DFT results

Formula  Space group  Method  Result
rhombohedral YPdCu$_{2}$Ga$_{4}$  R$\bar{3}$m  r²SCAN  450 nm reflectance 52 %; 550 nm reflectance 53 %; 633 nm reflectance 52 %; 650 nm reflectance 52 %
monoclinic Ca$_{3}$LaIr$_{2}$  C2/m  r²SCAN  volume 26 Å3/atom
Rb4LaNd3Se8  R-3m  r2SCAN+rVV10  electron effective mass m* 0.61 m0
RuZn3  I4/mmm  r²SCAN  number of electrons in occupied 4d states per Ru atom 8.0; centre of gravity of the occupied Ru 4d states with respect to the Fermi energy -1.87 eV; number of electrons in occupied 3d states per Zn atom 10; centre of gravity of the occupied Zn 3d states with respect to the Fermi energy -7.23 eV